Computed values

When hexagonal MnSe [P63/mmc, #194] ((10-10) in-plane biaxial strain of +1.5%) is calculated with PBEsol (remark: without LO-TO splitting), the maximum zone-center phonon frequency (no LO-TO splitting) is 194 1/cm.
We ran PET-OMAD-S (machine-learned potential) on NiCu2Zn [P4/mmm] (+3% uniaxial strain along [001], other dimensions held) (remark: without LO-TO splitting) and found that its maximum zone-center phonon frequency (no LO-TO splitting) is 246 1/cm.
When hcp Rh (at 6 GPa) is calculated with GFN1-xTB (tight binding) (remark: without LO-TO splitting), the maximum zone-center phonon frequency (no LO-TO splitting) is 199 1/cm.
We ran PBEsol on rhombohedral CdBaC2O6 [R-3m, #166] (remark: without LO-TO splitting) and found that its maximum zone-center phonon frequency (no LO-TO splitting) is 1414 1/cm.
When cubic AuRb [Pm-3m, #221] is calculated with PBE (remark: without LO-TO splitting), the maximum zone-center phonon frequency (no LO-TO splitting) is 61 1/cm.
When Mg4CdZnO6 [P2/m] (at 4 GPa) is calculated with PBEsol (remark: without LO-TO splitting), the maximum zone-center phonon frequency (no LO-TO splitting) is 626 1/cm.
When orthorhombic Sn2PbSrO6 [Pmm2, #25] is calculated with PBEsol (remark: without LO-TO splitting), the maximum zone-center phonon frequency (no LO-TO splitting) is 735 1/cm.
We ran PET-OMat-S (machine-learned potential) on spinel In2MnO4 ((001) in-plane biaxial strain of +1.5%) (remark: without LO-TO splitting) and found that its maximum zone-center phonon frequency (no LO-TO splitting) is 542 1/cm.